Computed values

w-InN; GFN1-xTB (tight binding); wavenumber of the lowest-lying optical phonon at the Brillouin zone centre (negative if imaginary): 67.85 cm⁻¹
KYS2 (potassium yttrium sulfide) in R-3m, biaxially strained by -3% in the (0001) plane; DFT (PBE); wavenumber of the lowest-lying optical phonon at the Brillouin zone centre (negative if imaginary): 103.0 cm⁻¹; one-third of the trace of the high-frequency dielectric tensor: 4.894; static refractive index n(0) averaged over directions: 2.212; Δn (ne − no): -0.272
Ti4NbN5 (titanium niobium nitride) in C2/m; PET-OMAD-S (machine-learned potential); wavenumber of the lowest-lying optical phonon at the Brillouin zone centre (negative if imaginary): 100.2 cm⁻¹
Sc2BiAlO6 in R3; DFT (PBE); wavenumber of the lowest-lying optical phonon at the Brillouin zone centre (negative if imaginary): 107.8 cm⁻¹
NaLiCu2Se2 (sodium lithium copper selenide) in P4mm, -1.5% [001] uniaxial strain; MACE-MPA-0 (machine-learned potential); wavenumber of the lowest-lying optical phonon at the Brillouin zone centre (negative if imaginary): 65.39 cm⁻¹
CaScGaC2 (calcium scandium gallium carbide) in P-4m2; DFT (PBEsol); wavenumber of the lowest-lying optical phonon at the Brillouin zone centre (negative if imaginary): -104.3 cm⁻¹
Hg2AsI in R3m; vdW-DF-C09; wavenumber of the lowest-lying optical phonon at the Brillouin zone centre (negative if imaginary): 21.61 cm⁻¹
Ba2ZrTiO6 (barium zirconium titanium oxide) in P4mm, +2% [100] uniaxial strain; PET-MAD-S 1.6 (machine-learned potential); wavenumber of the lowest-lying optical phonon at the Brillouin zone centre (negative if imaginary): 90.47 cm⁻¹